Calculated properties

With r²SCAN, we obtain for PdScZr (Cmcm, no. 63) a real permittivity ε′ at 633 nm of -5.8 and an imaginary dielectric function ε_2(633 nm) of 22.

With r²SCAN, we obtain for NiTaTi (Fmmm, no. 69) a real permittivity ε′ at 633 nm of -7.5 and an imaginary dielectric function ε_2(633 nm) of 28.

Calculations on Ge₂S₃Sc₆Te (C2/m, no. 12) with r²SCAN yield a real permittivity ε′ at 633 nm of 4.7 and an imaginary dielectric function ε_2(633 nm) of 12.

Calculations on Au₃PtSn₄Sr₂ (P4̄m2, no. 115) with r²SCAN yield a real permittivity ε′ at 633 nm of -6.3 and an imaginary dielectric function ε_2(633 nm) of 15.

With r²SCAN, we obtain for Y3Sc7Ni4 (C2/m) a real permittivity ε′ at 633 nm of -0.97 and an imaginary dielectric function ε_2(633 nm) of 17.

Calculations on SSc₄Te₅ (C2/m, no. 12) with r2SCAN+rVV10 yield a real permittivity ε′ at 633 nm of 8.8 and an imaginary dielectric function ε_2(633 nm) of 14.

With r²SCAN, we obtain for Rh3IrGe4 (Pm) a real permittivity ε′ at 633 nm of 13 and an imaginary dielectric function ε_2(633 nm) of 18.

With r2SCAN+rVV10, we obtain for Bi₄La₅S (Immm, no. 71) a real permittivity ε′ at 633 nm of 9.5 and an imaginary dielectric function ε_2(633 nm) of 9.3.